## ordered Sc0.5Ga0.5N (Cm), uniaxially strained by +2% along [010]
HSE06 hybrid DFT results
computed band gap: 2.86 eV